Ba$_2$LaVO$_6$ [Cmc2$_1$] by PBE → E$_f$ -3.0 eV atom⁻¹
LiSc2Si2 [P4/mbm] by PBE → cell volume per atom 18 Å³/atom